Simulation summary

formula; space group; method; log moment slope with log volume; hydrostatic bulk modulus [GPa]
SnAl2V6; C2/m; r2SCAN; 6.44; 108
Ga3ZnMn4; Pmmm; r2SCAN; 0.87; 89.1